Calculated properties

compound, case, theory, remark, log₁₀ of the uptake-rate ratio of TiN(100) to SiO2 at 250 °C, log₁₀ of the uptake-rate ratio of TiN(100) to SiO2 at 350 °C
bare TiN(100) versus amorphous SiO2 with 4.1 OH per nm², "initial uptake of (2,4-dimethylpentadienyl)(ethylcyclopentadienyl)ruthenium after the inhibitor butanal (100 Pa; a full layer wherever it stays), precursor at 10 Pa", transition-state theory on optB88-vdW//r2SCAN+rVV10 (no better than guessing on published processes), "r2SCAN+rVV10 missed its lab check on sticking probabilities; first steps on ideal surfaces, not a film's selectivity; one patch of a glass that a learned potential made; the slab has a lower form; this approach missed its lab check on selectivity; uptake on SiO2 is rough; uptake on TiN(100) may be too low", -53.4, -45.8